DFT-HSE06 predicts that a neutral Ag vacancy (site 2 of 4) in Au4Ag7Sb (space group C2/m) (36-atom cell, from the pure elements) (remark: doubtful: it includes the strain energy of another functional's geometry) has an E_form of 0.73 eV.
DFT-PBEsol predicts that the neutral Cd_Mg defect (site 2 of 3) in Cd3 Mg3 S5 Se1 (space group Pm) (24-atom cell, μi = μi(pure element)) has an E_form of 1.54 eV.
DFT (LDA) gives a neutral In vacancy (site 1 of 4) in In4Ga2As5Sb (space group P1) (24-atom cell, from the pure elements) (remark: doubtful: it includes the strain energy of another functional's geometry) an E_form of 3.35 eV.
DFT-r2SCAN predicts that a neutral W vacancy in TiWMo2Si8 (space group P4/mmm) (48-atom cell, from the pure elements) has an E_form of 4.07 eV.
r²SCAN+SOC predicts that a neutral Zn-on-Be antisite (site 3 of 5) in Be5Zn5S8Te2 (space group Cm) (40-atom cell, from the pure elements) (remark: doubtful: it includes the strain energy of another functional's geometry) has an E_form of 0.27 eV.
SevenNet-l3i5 (machine-learned potential) gives the neutral V_Mg defect (13-fold site) in Au2 Mg4 Zn1 (space group R-3m) (28-atom cell, μi = μi(pure element)) an E_form of 0.81 eV.
PET-OMat-S (machine-learned potential) gives the neutral Si_Ti defect in Pd1 Si2 Ti2 (space group P4/mbm) (30-atom cell, μi = μi(pure element)) an E_form of 3.08 eV.
DFT-HSE06 gives the neutral V_Sn defect (site 1 of 2) in O8 Si1 Sn3 (space group Immm) (36-atom cell, μi = μi(pure element)) (remark: doubtful: it includes the strain energy of another functional's geometry) an E_form of 12.97 eV.
DFT-HSE06 predicts that the neutral P_Ga defect (site 4 of 5) in Al1 Ga5 N1 P5 (space group Pm) (24-atom cell, μi = μi(pure element)) (remark: doubtful: it includes the strain energy of another functional's geometry) has an E_form of 2.85 eV.
AM05 predicts that the neutral Mg_Cu defect in Cu1 Mg1 Ni1 Sc1 (space group F-43m) (32-atom cell, μi = μi(pure element)) (remark: doubtful: it includes the strain energy of another functional's geometry) has an E_form of 0.71 eV.
r²SCAN+rVV10 gives the neutral H_i defect in I6 Sn1 Sr2 (space group R-3m) (36-atom cell, μi = μi(pure element)) an E_form of 1.98 eV.
r²SCAN+SOC predicts that the neutral Ir_Zn defect (next to 4 Ir and 6 Zn) in Ir4 Sr1 Zn8 (space group C2/m) (26-atom cell, μi = μi(pure element)) (remark: doubtful: it includes the strain energy of another functional's geometry) has an E_form of 0.56 eV.
DFT-r2SCAN predicts that a neutral In-on-As antisite in InGa2N2As (space group P3m1) (24-atom cell, from the pure elements) has an E_form of 1.66 eV.
DFT (LDA) gives the neutral V_Si defect in Pu1 Si2 (space group P6/mmm) (36-atom host supercell, Pu-rich regime) (remark: not the ground state) an E_form of 0.16 eV.
DFT-PBEsol predicts that the neutral Si_Pd defect in Ge2 Hf3 Pd4 Si2 (space group C2/m) (33-atom cell, μi = μi(pure element)) has an E_form of 2.06 eV.
DFT-r2SCAN predicts that a neutral Si vacancy (next to 9 Mo and 1 Ni) in Mo9NiSi6 (space group C2) (32-atom cell, from the pure elements) has an E_form of 3.12 eV.
OFR2 gives the neutral V_Ni defect in As2 Ba1 Ir1 Ni1 (space group I-4m2) (25-atom cell, μi = μi(pure element)) (remark: doubtful: it includes the strain energy of another functional's geometry) an E_form of 0.56 eV.
r²SCAN+rVV10 gives the neutral V_Te defect in Se1 Sn1 Te1 Zn1 (space group Cm) (36-atom cell, μi = μi(pure element)) an E_form of 1.49 eV.
LAK gives the neutral Sb_In defect in Al1 In1 P1 Sb1 (space group Pmc21) (32-atom cell, μi = μi(pure element)) (remark: doubtful: it includes the strain energy of another functional's geometry) an E_form of 2.02 eV.
DFT (LDA) gives the neutral V_La defect in La2 Sc1 Te6 Y3 (space group P-1) (36-atom cell, μi = μi(pure element)) (remark: doubtful: it includes the strain energy of another functional's geometry) an E_form of 1.45 eV.
SCAN+rVV10 gives a neutral O interstitial in La6RhZn2 (space group P-62m) (27-atom cell, from the pure elements) (remark: doubtful: it includes the strain energy of another functional's geometry) an E_form of -5.58 eV.
DFT-PBEsol gives the neutral V_Ni defect (next to 4 Mn and 8 Ni) in Cr1 Mn1 Ni6 (space group P4/mmm) (32-atom cell, μi = μi(pure element)) an E_form of 1.94 eV.
DFT-r2SCAN predicts that the neutral V_Ba defect in Ba2 P1 Pd6 Si1 (space group R-3m) (30-atom cell, μi = μi(pure element)) has an E_form of 3.55 eV.
DFT (LDA) gives a neutral As vacancy (next to 2 Al, 1 Ga and 1 In) in InGa2AlAs4 (space group Pm) (32-atom cell, from the pure elements) (remark: doubtful: it includes the strain energy of another functional's geometry) an E_form of 3.08 eV.
DFT (LDA) gives the neutral Te_Se defect (site 4 of 8) in a sheet of Mo5 Se8 Te2 (30-atom cell, μi = μi(pure element)) (remark: doubtful: it includes the strain energy of another functional's geometry) an E_form of 0.65 eV.
DFT-PBEsol gives the neutral V_Mo defect (site 1 of 2) in Mo2 N6 Ta1 W3 (space group Cm) (36-atom cell, μi = μi(pure element)) an E_form of -1.63 eV.
r²SCAN+rVV10+SOC gives the neutral V_Pt defect (site 1 of 4) in Al9 Cu1 Ni1 Pt4 (space group Cm) (45-atom cell, μi = μi(pure element)) (remark: doubtful: it includes the strain energy of another functional's geometry) an E_form of 2.68 eV.
DFT-HSE06 gives the neutral N_i defect in Ca3 Li4 N6 Si2 (space group C2/m) (30-atom cell, μi = μi(pure element)) (remark: doubtful: it includes the strain energy of another functional's geometry) an E_form of 2.50 eV.
MACE-MPA-0 (machine-learned potential) predicts that a neutral W-on-Mo antisite in Ta3W2Mo3 (space group R-3m) (32-atom cell, from the pure elements) has an E_form of 0.11 eV.
DFT-r2SCAN gives the neutral Pd_Sn defect (site 3 of 3) in In1 Pd3 Sn4 Sr2 (space group P-4m2) (30-atom cell, μi = μi(pure element)) an E_form of 0.51 eV.
PET-OMat-S (machine-learned potential) gives the neutral Na_i defect in Na1 S7 Si1 Y3 (space group P63) (24-atom cell, μi = μi(pure element)) an E_form of 1.16 eV.
DFT-HSE06 predicts that a neutral Ge vacancy in La8Ge3Se5 (space group R-3m) (32-atom cell, from the pure elements) (remark: doubtful: it includes the strain energy of another functional's geometry) has an E_form of 2.73 eV.